single V atom on suspended graphene with a hexavacancy (one C6 ring missing) whose 6 rim atoms are each saturated with one F / HSE06+rVV10 on r2SCAN+rVV10 geometries (remark: not checked against measurements; leaving the opening costs more; a lower state that displaces an atom of the sheet isn't counted) / trans-sheet penetration energy barrier measured from the deepest adsorption or binding site 0.66 eV
Re adatom on a free-standing 1T-PtS2 monolayer with a nearest-neighbour S divacancy across the layer, one vacancy in the top and one in the bottom face / r2SCAN+rVV10 (remark: not checked against measurements; may not be converged; the empty opening is metastable; a lower state that displaces an atom of the sheet isn't counted) / trans-sheet penetration energy barrier measured from the deepest adsorption or binding site 1.40 eV
one Pd atom on free-standing monolayer 1H-MoSe2 with two neighbouring empty Se columns / RPBE on r2SCAN+rVV10 geometries (remark: not checked against measurements; leaving the opening costs more) / trans-sheet penetration energy barrier measured from the deepest adsorption or binding site 0.69 eV
one Zn atom on free-standing monolayer GaS with one S vacancy in the upper face / RPBE on r2SCAN+rVV10 geometries (remark: not checked against measurements; a lower state that displaces an atom of the sheet isn't counted) / trans-sheet penetration energy barrier measured from the deepest adsorption or binding site 0.78 eV
single Ti atom on freestanding pristine monolayer 1H-MoSe2 / rev-vdW-DF2 on r2SCAN+rVV10 geometries (remark: not checked against measurements; the saddle is unconfirmed; the highest hop lies on one face, not in the crossing; assumes that the spin changes freely; a lower state that displaces an atom of the sheet isn't counted) / trans-sheet penetration energy barrier measured from the deepest adsorption or binding site 1.02 eV
one Sr atom on a free-standing trigonal-prismatic (1H) MoS2 monolayer with two adjacent S top-bottom pairs missing / HSE06+rVV10 on r2SCAN+rVV10 geometries (remark: not checked against measurements; assumes that the spin changes freely; a lower state that displaces an atom of the sheet isn't counted) / trans-sheet penetration energy barrier measured from the deepest adsorption or binding site 4.23 eV
Cd adatom on free-standing 1L 1H-MoTe2 with one V_Mo point defect / r2SCAN+rVV10 (remark: not checked against measurements; assumes that the spin changes freely) / trans-sheet penetration energy barrier measured from the deepest adsorption or binding site 1.62 eV